Simulation summary

Q: What does vdW-DF2 give for Pb2NiN2 (#139)?
A: The density of states N(E) averaged over approximately EF ± 0.2 eV is 0.621 states/eV per atom.

Task: estimate the PBE result for a free-standing 2D crystal of AlTaSe2Te2 (+3% uniaxial strain along the shortest lattice vector).
Answer: density of states N(E) averaged over approximately EF ± 0.2 eV 0.245 states/eV per atom and uniaxial stress (tension positive) 0.127 N/m